First-principles data

monoclinic La$_2$C$_2$N$_4$ClF (Pm)
functional: DFT (r2SCAN)
volume: 15.3 Å³/atom

double perovskite strontium aluminum tantalate (Fm-3m), $\mathrm{Zn_{Ta}}$, sublattice concentration 1/4
functional: DD-RSH-CAM
remark: doubtful
total magnetization of the cell: 3 μ_B

monoclinic Al$_5$AgCoRu$_3$ (Cm)
functional: PBEsol+DMFT
maximum long-time d-shell magnetic moment in the paramagnetic phase: 1.750 μ_B
max. d-shell μ$_{inst}$: 1.946 μ_B

hexagonal Cd$_3$SSe$_2$ (P6$_3$mc), $\mathrm{V_{Cd}}^{×}$ (next to 3 S and 1 Se), pure-element reservoirs, 48-atom supercell
functional: DFT (r2SCAN)
defect formation energy: 4.25 eV

tetragonal Nb$_3$Se$_{12}$I (P4/mnc)
functional: PET-OMat-S (machine-learned potential)
elastic tensor component C$_{44}$: 4.67 GPa
Poisson's ratio from the Hill-averaged bulk and shear moduli: 0.266

CePd2Al3 (P6/mmm), Si substituting for Al, 16.7% Si
functional: DFT (PBEsol)
remark: doubtful: the run may have ended in a false, metastable or unconverged electronic or spin state
density of states within about 0.4 eV of the Fermi energy: 1.876 states/eV per atom

monoclinic SnKH (P2$_1$/m), (010) facet, 11.4 Å thick film
functional: r2SCAN+SOC
VBM depth below vacuum: 3.02 eV

MoMnFeGa (F-43m)
functional: r2SCAN+rVV10
density of states within about 0.4 eV of the Fermi energy: 0.373 states/eV per atom

monoclinic CdAg$_2$SiS$_3$Se (Cm), $\mathrm{As_{Se}}$, sublattice concentration 1/4
functional: DFT (PBEsol)
calculated largest gap near E$_F$: 0.399 eV
calculated energy gap between occupied and unoccupied states: 0.000 eV

Ta5C2N3 (P-6m2), neutral N vacancy (site 2 of 2), 40-atom cell
functional: DFT (r2SCAN)
average displacement of first-nearest-neighbor atoms away from the defect site: 0.023 angstrom
largest host-atom relaxation distance: 0.023 angstrom

hexagonal Rh$_6$CaAs$_4$ (P-6m2)
functional: hybrid DFT (HSE06)
density of states within about 0.4 eV of the Fermi energy: 0.355 states/eV per atom

trigonal Nb$_3$Si$_5$C$_8$ (P3m1)
functional: hybrid DFT (HSE06)
formation energy: 0.04 eV/atom

cubic NbHfPb$_2$O$_6$ (Fm-3m)
functional: DFT-LDA
density of states within about 0.4 eV of the Fermi energy: 0.370 states/eV per atom

tetragonal Al$_3$Ni$_2$Pd (P4/mmm), (110) facet, 10.3 Å thick film
functional: vdW-DF-cx
work function: 4.91 eV

Pt$_4$Ti, (001)-oriented film, film thickness ~14 Å, plane indexed on the ordered lattice, Au replacing the outermost Pt atoms
functional: OFR2
work function: 5.17 eV

monoclinic BiTeO$_4$ (Cc), $\mathrm{Bi_{Te}}^{×}$ (6-fold site), pure-element reservoirs, 24-atom supercell
functional: hybrid DFT (HSE06)
remark: doubtful: it includes the strain energy of another functional's geometry
defect formation energy: 3.11 eV

rhombohedral W$_4$Ti$_3$ (R-3m), (0001) facet, 19.0 Å thick film
functional: hybrid DFT (HSE06)
density of states within about 0.2 eV of the Fermi energy: 0.460 states/eV per atom

Li2S (Pnma), neutral Li vacancy (4-fold site), 48-atom cell, Li-rich
functional: DFT (r2SCAN)
defect formation energy: 3.41 eV

tetragonal magnesium tantalate (P4$_2$/mnm), $\mathrm{Cd_{Ta}}$, sublattice concentration 1/8
functional: DFT (r2SCAN)
remark: doubtful: the moment doesn't fit the electron count, so bands are partly filled on this k-mesh
total magnetization of the cell: 2.78 μ_B
maximum local spin moment: 0.340 μ_B

HfZrTiS6 (Cm, monoclinic), 2D sheet, 1-layer-thick film
functional: HSE06+D3
calculated lowest direct bandgap: 1.545 eV

tetragonal La$_8$SiSb$_5$Bi$_2$ (I-42d), distant dopant pair
functional: SG4
density of states within about 0.4 eV of the Fermi energy: 0.514 states/eV per atom

tetragonal Sn$_2$Ti$_2$Sc$_2$N (I4/mmm)
functional: MACE-MPA-0 (machine-learned potential)
elastic tensor component C$_{44}$: 27.36 GPa
Poisson's ratio from the Hill-averaged bulk and shear moduli: 0.238
polycrystalline longitudinal sound velocity: 4.774 km s⁻¹
v$_t$ (polycrystal): 2.798 km s⁻¹
Debye temperature from elastic constants: 346.9 K

monoclinic Rb$_2$Te$_5$ (C2/m), (110) facet, 13.5 Å thick film
functional: MACE-MPA-0 (machine-learned potential)
surface energy γ: 0.12 J m⁻²

tetragonal ZnCdMgO$_3$ (P-4m2)
functional: hybrid DFT (HSE06)
calculated largest gap near E$_F$: 2.264 eV
calculated energy gap between occupied and unoccupied states: 2.264 eV

famatinite (Cu$_3$SbS$_4$), $\mathrm{Ti_{Sb}}$, sublattice concentration 1/4
functional: DFT (r2SCAN)
a-axis lattice constant: 5.345 angstrom
lattice constant c: 10.68 angstrom
⟨d$_{NN}$⟩ (dopant site, 4-fold coordination): 2.304 angstrom
ΔV/V (per-atom volumes): -1.545 %

tetragonal SnGaMn (I4/mmm)
functional: DFT (PBEsol)
volume: 16.9 Å³/atom

tetragonal In$_{11}$Ti$_5$ (P4mm), $\mathrm{Ge_{In}}$ (site 6 of 7), sublattice concentration 1/22
functional: PET-OMat-S (machine-learned potential)
substitution energy E$_{sub}$: -0.17 eV

cubic PdBi$_2$ (Fm-3m)
functional: DFT (r2SCAN)
a-axis lattice constant: 6.807 angstrom
crystallographic density D$_x$: 11.04 g/cm3
average nearest-neighbor distance: 2.947 angstrom
minimum interatomic distance: 2.947 angstrom
observed: PdBi2 (froodite, C2/m): density 11.5 g/cm³ (synthetic, measured)

orthorhombic PtTa (Pmma), (001) facet, 14.9 Å thick film
functional: MVS
work function: 3.89 eV

hexagonal Sn$_5$Cu$_6$Au (P-6m2)
functional: optB88-vdW
density of states within about 0.4 eV of the Fermi energy: 0.369 states/eV per atom

monoclinic LaSbP$_2$ (Cm), (010) facet, 4.0 Å thick film
functional: PBEsol+D3(BJ)
remark: doubtful: it includes the strain energy of another functional's geometry
surface energy γ: 1.00 J m⁻²

trigonal Al$_2$GaPSb$_2$ (P3m1), $\mathrm{P_{Sb}}^{×}$ (next to 3 Al and 1 Ga), pure-element reservoirs, 54-atom supercell
functional: MS-PBEl
remark: doubtful: it includes the strain energy of another functional's geometry
defect formation energy: -0.96 eV